Compound; System; Theory; Remark; Thermochemical threshold at 0 K [eV]
the gas-phase ion-pair formation e⁻ + SnMe3(NC4H8) → SnMe3⁻ + NC4H8⁺ (rearranged) + e⁻; ligand: pyrrolidino; r2SCAN-D4//ωB97X-D3(BJ); not checked against measurements; 6.27
gas-phase dissociative electron attachment e⁻ + SiH2(NCMe) → SiH(NCMe) + H⁻; NCMe: acetonitrile; CCSD(T)//ωB97X-D3(BJ); not checked against measurements; 2.44
gas-phase DEA pathway from Ge(SiH3)3 to the fragment anion SiH3⁻ and its neutral counterpart Ge(SiH3)2; -; B2GP-PLYP-D3(BJ)//ωB97X-D3(BJ); not checked against measurements; 1.17
Ru(CO)2⁻ formation through loss of neutral CO in DEA to gaseous Ru(CO)3; -; PBE0-D3(BJ)//ωB97X-D3(BJ); not checked against measurements; 0.42